First-principles data

| Crystal | Symmetry | Case | Theory | Remark | Result |
|---|---|---|---|---|---|
| planar-constrained hexagonal h-GaN with 4.17% of the cations replaced by Li and 8.33% by Hf | - | zero pressure, one Ga42Hf4Li2N48 SQS | r2SCAN+rVV10 | - | cell volume divided by the number of cation sites 22.61 Å³; c/a ratio 1.396 |
| decomposition of SiH2Cl2* to SiHCl2* + H* over silicon-terminated tetragonal WSi2(112) with preadsorbed tungsten (18.5 atoms/nm²) | - | surface cell area 1.24 nm² | RPBE//rev-vdW-DF2 | the surface itself rearranges; an adsorbed state may be short-lived; it may split as it lands; the layer is metastable; only an estimate, as no saddle converged; a reactant or product has no intact minimum; further bonds break past the saddle | ETS − EIS, with the adsorbed reactant as initial state 0.09 eV |
| hydroxylated α-Al2O3(0001) (15.3 bridging OH/nm²) | - | band of the rock of CH3 bonded to C (mixed with the C-C stretch of CH3 bonded to C; 2 modes per cell) at the reacting site after the step O-H* + Ru(EtCp)2 → O-Ru(EtCp)* + EtCpH, cell area 1.4 nm² | r2SCAN+rVV10 | the product may have lower forms | weight of the assigned motion in the band 35 % |
| bulk SnF4 crystal | I4/mmm | etch reaction SnF4(s) + 4 CH3COOH(g) → Sn(CH3COO)4(g) + 4 HF(g) | HSE06-D3(BJ)//r2SCAN+rVV10 | only r2SCAN+rVV10 has a lab check's verdict | overall ΔE per removed atom 1.26 eV |
| Ru(10-11) surface bearing a layer of atomic O | - | O at a coverage of 4.5 × 10¹⁸ atoms m⁻² | RPBE on rescaled rev-vdW-DF2 geometries | the same calculation in rev-vdW-DF2 missed its lab check on pure metals | mean E_ads per O from H2O(g) with release of H2(g), negative for exothermic adsorption -0.19 eV |
| surface decomposition of Al(C2H5)Cl* to Al(C2H5)* + Cl* on the Al termination of Ni2Al3(10-11) | - | - | r2SCAN+rVV10//rev-vdW-DF2 | the same calculation in rev-vdW-DF2 missed its lab check | ETS − EIS, with the adsorbed reactant as initial state 0.07 eV |
| a-In-Ga-O (cation ratio In:Ga = 1:5) | - | O atom (bonded to 3 Ga; 2.75 Å from the defect) at an O vacancy (charge +2; the missing O was bonded to 3 Ga; nearest metals Ga at 2.1 Å, Ga at 2.5 Å, Ga at 2.8 Å, Ga at 3.1 Å and Ga at 3.2 Å) | r2SCAN | such values missed their lab check; a learned potential made the glass | ¹⁷O quadrupolar coupling constant C_Q 5.70 MHz; electric field gradient asymmetry parameter 0.49 |
| rutile TiO2 with 1 Lu for Ti and 1 interstitial H in 16 formula units | - | lowest arrangement found, stress-free, space group P1, the ideal rutile cell's axes a ≤ b | PBEsol | not checked against measurements; the rutile cell can't hold a distortion that may lower it | cell parameter a 4.586 Å; unit-cell dimension b 4.662 Å; c-axis lattice constant 2.973 Å; unit-cell volume per formula unit (V/Z) 31.78 Å³; max. cell-angle deviation from 90° 0.8 deg |
| amorphous In2O3 | - | In atom (bonded to 5 O; to 6 O without the defect; 3.22 Å from the defect) at interstitial H (charge -1; as a hydroxyl; nearest metals In at 2.5 Å, In at 2.6 Å, In at 2.7 Å, In at 2.8 Å and In at 2.9 Å) | LAK on r2SCAN geometries | such values missed their lab check, which had only other elements; a learned potential made the glass; it may ionize in a larger cell; metals trap two of the electrons, and in HSE06 such forms are almost never as stable as charge +1; includes a lasting rearrangement of the glass | QCC C_Q for In-115 217 MHz |
| OH adsorbed on hydroxylated monoclinic ZrO2(001), with 7.5 bridging OH per nm² | - | 0.93 intact molecules per nm² | r2SCAN+rVV10 | - | shortest O-Zr bond length between adsorbate and surface 2.17 Å; smallest H-acceptor separation among surface-donated O-H···O hydrogen bonds 1.97 Å; largest change in O-H bond length on adsorption -0.008 Å |
| an O vacancy near the interface of HfO2/SiO2 on Si(110) | - | 0.8 Å into the amorphous SiO2 from interface 1, the upper (110) face of Si against SiO2, at a site bonded to 2 Si | r2SCAN | one site in one model; the same calculation in HSE06 missed its lab check | effective U for charge state +1 0.15 eV |
| the transition state of the gas-phase oxidative addition Ir(EtCp)(CO) + SiH2Cl2 → Ir(SiH2Cl)(EtCp)Cl(CO) | - | triplet path | ωB97X-D3(BJ) | - | imaginary-mode wavenumber (magnitude) 83 1/cm; sum of Hirshfeld charges on the atoms of the first reactant 0.36 e; total spin population on the atoms of the first reactant 1.46 |
| the reaction Pt(CH3)3(Cp)* → Pt(CH2)(CH3)2(Cp)* + H* on Si-terminated PtSi(011) (axes b < a < c) precovered with 3.8 CH3 per nm² | - | 1.58 nm² cell | RPBE//rev-vdW-DF2 | - | ETS − E(gas-phase reactant) 1.98 eV |
| dissociation of adsorbed C2H6 into adsorbed C2H5 and H on W(110) | - | - | optB88-vdW//rev-vdW-DF2 | the same calculation in rev-vdW-DF2 missed its lab check | ETS − EIS, with the adsorbed reactant as initial state 0.71 eV; ETS − E(gas-phase reactant) 0.42 eV |
| Ge(100)-(2×1) with every dimer capped by one OH and one H, the OH groups aligned on one side of the row | - | surface O atom (bonded to H and Ge, and to Al of the adsorbate; level with the adsorbate-free surface's top heavy atom) beside the adsorbed product of the step O-H* + AlMe3 → O-AlMe2* + CH4, adsorbed at a surface density of 0.78 × 10¹⁴ per cm² | r2SCAN ΔSCF on r2SCAN+rVV10 geometries | its lab check passed, but had no case like this; the product may have lower forms | EB(O 1s) (adsorbate-free surface E_vac = 0, calibrated to one experimental line) 537.26 eV |
| Re | P63/mmc | Li migration by the vacancy mechanism, on Re's site, paired with a vacancy of Re | PBEsol on r2SCAN geometries | not checked against measurements | migration barrier in all three dimensions 1.71 eV; E_saddle,max (solute hops) − E_min (solute–vacancy pair) 0.88 eV; Eb(solute–vacancy), with Eb > 0 for attraction 0.15 eV |
| gaseous WO(OMe)2 | - | name: dimethoxooxotungsten | binary-encounter-Bethe (BEB) theory on G0W0 levels//ωB97X-D3(BJ) | not checked against measurements | total electron-impact ionization cross section Q_ion(50 eV) 15.4 Å²; total electron-impact ionization cross section Q_ion(70 eV) 16.5 Å²; total electron-impact ionization cross section Q_ion(100 eV) 16.3 Å²; total electron-impact ionization cross section Q_ion(200 eV) 13.4 Å²; total electron-impact ionization cross section Q_ion(500 eV) 8.08 Å²; total electron-impact ionization cross section Q_ion(1000 eV) 4.96 Å² |
| H-terminated Si(001)-(2×1) under −3.0% in-plane strain | - | neutral Te atom on Si's site, 2.22 nm² surface cell | RPBE//r2SCAN+rVV10 | r2SCAN+rVV10 missed its lab check | E_seg(9→1), top layer, negative = favourable -0.74 eV; segregation energy from layer 9 to layer 2, negative if favorable -0.22 eV; layer-9-to-layer-3 segregation energy, inter-row position, negative values favour segregation 0.10 eV; fourth-layer segregation energy between the dimer rows, referenced to the ninth layer, negative if favourable -0.03 eV; segregation energy to the 4th atomic layer from the 9th, under a dimer row (negative = energetically favored) 0.20 eV; E_seg(9→6), negative = favourable 0.02 eV |
| single tungsten adatom on Mo(110) whose surface layer is a quarter Pb | - | - | PBEsol | not checked against measurements; the adatom is metastable, as it's lower once it enters or rearranges the surface; the added element's arrangement is assumed | hopping diffusion barrier E_hop along the lowest-barrier direction 1.910 eV; activation energy for adatom exchange with a surface atom 1.721 eV |
| bare monoclinic-phase HfO2 (001) substrate | - | F atom (bonded to Si, and to Hf of the surface; F-Si 1.69 Å, F-surface Hf 2.34 Å; one of 2 alike) of intact adsorbed SiF4, adsorbed at a surface density of 0.95 × 10¹⁴ per cm² | r2SCAN+rVV10 | the surface is metastable, as it has a lower form; at best metastable, as a reacted form is lower; a bond of the surface opens | vertical distance above the highest heavy atom of the adsorbate-free surface 0.9 Å |
| the aqueous reaction H2O2 + SiF2(OH)2 → H2O + SiF2(OH)(OOH) | - | undissociated molecules at 1 mol/L in pure water, no explicit solvent | r2SCAN-D4/SMD//B3LYP-D4 | checked against only a few measurements | ΔG of reaction (25 °C) 32.7 kJ/mol |
| non-crystalline In–Ga–Zn oxide with [In]:[Ga]:[Zn] = 1:4:1 | - | H atom (of a hydroxyl; nearest O at 0.981 and 1.96 Å; its O has Ga at 1.84 Å (which has 4 O), Zn at 2.05 Å (4 O)) at interstitial H (charge +1; as a hydroxyl; nearest metals Ga at 2.4 Å, Zn at 2.5 Å, Ga at 3.1 Å, Ga at 3.2 Å and Ga at 3.3 Å) | r2SCAN | such values missed their lab check, which had only other elements; a learned potential made the glass; includes a lasting rearrangement of the glass | C_Q(²H) 0.246 MHz; electric field gradient asymmetry parameter 0.11 |
| perovskite-structured LaLuO3 | - | (111) layer biaxially strained by -2%, P21/c space group, pseudocubic axes a, b, c sorted from shortest to longest | PBEsol | not checked against measurements | cell parameter a 4.082 Å; unit-cell dimension b 4.130 Å; c-axis lattice constant 4.130 Å; unit-cell volume per formula unit (V/Z) 69.53 Å³; mean interoctahedral B–X–B bond angle 142.4 deg; max. cell-angle deviation from 90° 2.1 deg |
| zinc-blende BP | - | substitutional scandium on the boron site (Sc_{B}), growth conditions chosen to minimise the dopant's formation energy, chemical potentials of -3.39 eV (Sc) and -0.96 eV (B) referenced to the elements | r2SCAN with HSE06 band edges | not converged with the cell's size; not checked against measurements | formation energy in the +2 charge state with the Fermi level at the valence band maximum 5.41 eV; formation energy in the +1 charge state with the Fermi level at the valence band maximum 5.73 eV; formation energy in the 0 charge state with the Fermi level at the valence band maximum 6.33 eV; formation energy in the -1 charge state with the Fermi level at the valence band maximum 8.86 eV; ΔHf (EF = E_VBM + Eg/2) 6.33 eV |